Simulation summary

Task: estimate the B3LYP-D4/C-PCM result for the first transition state in the aqueous cleavage of the Si-N bond of Si(OH)3-NH2 (a cluster model of silicon nitride) by OH⁻ (1 further explicit water, etchant at 1 mol/L, associative path; at this point: Si-O forms and H transfer).
Answer: Si-N distance (bond to the leaving group) 1.714 Å, magnitude of the imaginary frequency 195 cm-1, Si-O distance (forming bond) 2.399 Å and angle between the forming bond and the bond to the leaving group 83 degrees

Q: What does B3LYP-D4/C-PCM give for the first intermediate on the Si–N cleavage pathway for H₂PO₄⁻ attack on the SiN_x model cluster Si(NH₂)₃-NH₂ in water (3 further explicit waters, etchant at 1 mol/L, associative path; at this point: adduct)?
A: The Si-N distance (bond to the leaving group) is 1.760 Å, the Si-O distance (new bond) is 1.762 Å and the angle between the new bond and the bond to the leaving group is 95 degrees.

Q: What does B3LYP-D4/C-PCM give for the second transition state in the aqueous cleavage of the Si-N bond of Si(OSi(OH)3)(OH)2-NHSiH3 (a cluster model of nitride with silica on it) by water (3 further explicit waters, in pure water, associative path; at this point: 2 H transfers)?
A: The Si-N distance (bond to the leaving group) is 1.961 Å and the magnitude of the imaginary frequency is 658 cm-1.

Q: What does B3LYP-D4/C-PCM give for the 2nd Si-N scission intermediate (Si nitride model cluster: Si(NH₂)₃-NH₂, etching species: H₂PO₄⁻, solvent: water) (3 further explicit waters, etchant at 1 mol/L, associative path; at this point: adduct)?
A: The Si-N distance (bond to the leaving group) is 2.067 Å, the Si-O distance (new bond) is 1.768 Å and the angle between the new bond and the bond to the leaving group is 178 degrees.

Task: estimate the B3LYP-D4/C-PCM result for the third intermediate in the aqueous cleavage of the Si-N bond of Si(NH2)3-NHSiH3 (a cluster model of silicon nitride) by water (helped by acetic acid) (3 further explicit waters, etchant at 1 mol/L, associative path; at this point: adduct).
Answer: Si-N distance (bond to the leaving group) 1.989 Å, Si-O distance (new bond) 1.669 Å and angle between the new bond and the bond to the leaving group 86 degrees

Q: What does B3LYP-D4/C-PCM give for the third transition state in the aqueous cleavage of the Si-N bond of SiF3-NHSiH3 (a cluster model of silicon nitride) by HF with H3PO4 (3 further explicit waters, etchant at 1 mol/L, its parts already together, associative path; at this point: Si-O forms)?
A: The Si-N distance (bond to the leaving group) is 1.928 Å, the magnitude of the imaginary frequency is 79 cm-1, the Si-O distance (forming bond) is 3.067 Å and the angle between the forming bond and the bond to the leaving group is 85 degrees.

Q: What does B3LYP-D4/C-PCM give for the first transition state in the aqueous cleavage of the Si-N bond of Si(OH)3-NHSiH3 (a cluster model of silicon nitride) by F⁻ with NH4⁺ (3 further explicit waters, etchant at 1 mol/L, its parts already together, associative path; at this point: Si-F forms)?
A: The Si-N distance (bond to the leaving group) is 1.738 Å, the magnitude of the imaginary frequency is 126 cm-1, the Si-F distance (forming bond) is 2.182 Å and the angle between the forming bond and the bond to the leaving group is 79 degrees.

Q: What does ωB97X-D3(BJ) give for the reactant complex of the gas-phase ligand exchange Ru(Me-amd)2(CO)2 + SiH2Cl2 → Ru(Me-amd)Cl(CO)2 + SiH2ClN(C(CH3)(NCH3))(CH3) (singlet; Me-amd: N,N'-dimethylacetamidinate)?
A: The Si-N distance (bond that the reaction forms) is 1.89 Å and the Si-N Mayer bond order (bond that the reaction forms) is 0.79.

Q: What does B3LYP-D4/C-PCM give for the second transition state in the aqueous cleavage of the Si-N bond of Si(OH)3-N(SiH3)2 (a cluster model of silicon nitride) by H3PO4 with H3O⁺ (3 further explicit waters, etchant at 1 mol/L, its parts already together, associative path; at this point: Si-N breaks)?
A: The Si-N distance (bond to the leaving group) is 2.461 Å and the magnitude of the imaginary frequency is 148 cm-1.

Q: What does B3LYP-D4/C-PCM give for the first activated complex in the rupture of the Si–N bond of Si(NHSiH₃)₃–NH₂ (a cluster mimicking silicon nitride) by H₂PO₄⁻ in aqueous medium (3 further explicit waters, etchant at 1 mol/L, associative path; at this point: Si-O forms)?
A: The Si-N distance (bond to the leaving group) is 1.856 Å, the magnitude of the imaginary frequency is 76 cm-1, the Si-O distance (forming bond) is 2.286 Å and the angle between the forming bond and the bond to the leaving group is 78 degrees.

Q: What does B3LYP-D4/C-PCM give for the fourth transition state in the aqueous cleavage of the Si-N bond of SiF3-NH2 (a cluster model of silicon nitride) by OH⁻ (3 further explicit waters, etchant at 1 mol/L, associative path; at this point: H transfer)?
A: The Si-N distance (bond to the leaving group) is 1.972 Å and the magnitude of the imaginary frequency is 739 cm-1.

Task: estimate the B3LYP-D4/C-PCM result for the third intermediate in the aqueous cleavage of the Si-N bond of Si(NHSiH3)2F-NHSiH3 (a cluster model of silicon nitride) by H2F3⁻ (3 further explicit waters, etchant at 1 mol/L, associative path; at this point: adduct).
Answer: Si-N distance (bond to the leaving group) 1.863 Å

Task: estimate the ωB97X-D3(BJ) result for the reactant complex of the gas-phase reaction Si(CH3)3(N(CH3)2) + Si(OH)(OSiH3)3 → Si(OH)(CH3)3 + Si(OSiH3)3(N(CH3)2) (singlet; second reactant: a molecular model of a lone silanol; surface modeled: silica).
Answer: Si-N distance (bond that the reaction forms) 3.80 Å and Si-N Mayer bond order (bond that the reaction forms) 0.00

Task: estimate the B3LYP-D4/C-PCM result for the second transition state in the aqueous cleavage of the Si-N bond of Si(OH)3-NHSiH3 (a cluster model of silicon nitride) by OH⁻ with N(CH3)4⁺ (3 further explicit waters, etchant at 1 mol/L, its parts already together, associative path; at this point: H transfer).
Answer: Si-N distance (bond to the leaving group) 1.932 Å and magnitude of the imaginary frequency 1075 cm-1

Q: What does B3LYP-D4/C-PCM give for the fourth intermediate in the aqueous cleavage of the Si-N bond of Si(NH2)3-N(SiH3)2 (a cluster model of silicon nitride) by two HF (3 further explicit waters, etchant at 1 mol/L, its parts already together, associative path; at this point: adduct)?
A: The Si-N distance (bond to the leaving group) is 2.053 Å.

Q: What does B3LYP-D4/C-PCM give for the first transition state in the aqueous cleavage of the Si-N bond of Si(NH2)3-NHSi(OH)3 (a cluster model of silicon nitride) by acid hydrolysis with H3O⁺ (3 further explicit waters, etchant at 1 mol/L, associative path; at this point: Si-O forms)?
A: The Si-N distance (bond to the leaving group) is 1.715 Å, the magnitude of the imaginary frequency is 73 cm-1, the Si-O distance (forming bond) is 2.569 Å and the angle between the forming bond and the bond to the leaving group is 83 degrees.

Q: What does ωB97X-D3(BJ) give for the gas-phase proton-transfer reaction SiH₃N(CH₃)₂ + HCl → SiH₃Cl + HN(CH₃)₂?
A: The Si-N distance (reacting bond in the first reactant) is 1.72 Å, the Si-N Mayer bond order (reacting bond in the first reactant) is 1.11, the Hirshfeld charge on the Si in the first reactant is 0.34 e, the H-Cl distance (reacting bond in the second reactant) is 1.28 Å and the H-Cl Mayer bond order (reacting bond in the second reactant) is 0.99.

Task: estimate the B3LYP-D4/C-PCM result for the third intermediate in the aqueous cleavage of the Si-N bond of Si(NH2)2F-NHSiH3 (a cluster model of silicon nitride) by H3PO4 (4 further explicit waters, etchant at 1 mol/L, associative path; at this point: adduct).
Answer: Si-N distance (bond to the leaving group) 1.759 Å

Q: What does B3LYP-D4/C-PCM give for the fourth transition state in the aqueous cleavage of the Si-N bond of Si(NH2)2(OH)-NHSiH3 (a cluster model of silicon nitride) by HF with H3PO4 (3 further explicit waters, etchant at 1 mol/L, its parts already together, associative path; at this point: Si-N breaks)?
A: The Si-N distance (bond to the leaving group) is 3.061 Å and the magnitude of the imaginary frequency is 58 cm-1.

Task: estimate the B3LYP-D4/C-PCM result for the intermediate in the aqueous cleavage of the Si-N bond of Si(NHSiH3)3-NH2 (a cluster model of silicon nitride) by acid hydrolysis with H3O⁺ (3 further explicit waters, etchant at 1 mol/L, associative path; at this point: adduct).
Answer: Si-N distance (bond to the leaving group) 1.990 Å, Si-O distance (new bond) 1.919 Å and angle between the new bond and the bond to the leaving group 177 degrees

Q: What does B3LYP-D4/C-PCM give for the second intermediate in the aqueous cleavage of the Si-N bond of Si(NH2)2F-NHSiH3 (a cluster model of silicon nitride) by OH⁻ with N(CH3)4⁺ (3 further explicit waters, etchant at 1 mol/L, its parts already together, associative path; at this point: adduct)?
A: The Si-N distance (bond to the leaving group) is 2.007 Å, the Si-O distance (new bond) is 1.691 Å and the angle between the new bond and the bond to the leaving group is 86 degrees.

Q: What does B3LYP-D4/C-PCM give for the second intermediate in the aqueous cleavage of the Si-N bond of Si(NH2)2F-NHSiH3 (a cluster model of silicon nitride) by HF with acetic acid (3 further explicit waters, etchant at 1 mol/L, its parts already together, associative path; at this point: adduct)?
A: The Si-N distance (bond to the leaving group) is 1.708 Å.

Task: estimate the B3LYP-D4/C-PCM result for the first transition state of Si-N bond breaking in the aqueous etching of SiCN by H₃PO₄ (modeled with the Si(CH₃)(OH)₂-NHSiH₃ cluster) (3 further explicit waters, etchant at 1 mol/L, associative path; at this point: Si-O forms).
Answer: Si-N distance (bond to the leaving group) 1.908 Å, magnitude of the imaginary frequency 52 cm-1, Si-O distance (forming bond) 2.476 Å and angle between the forming bond and the bond to the leaving group 177 degrees

Task: estimate the B3LYP-D4/C-PCM result for the second TS on the Si-N cleavage pathway for the reaction between OH⁻ and the silicon nitride model cluster Si(OH)₂F-NHSiH₃ (solvent: water) (3 further explicit waters, etchant at 1 mol/L, associative path; at this point: H transfer).
Answer: Si-N distance (bond to the leaving group) 1.907 Å and magnitude of the imaginary frequency 1026 cm-1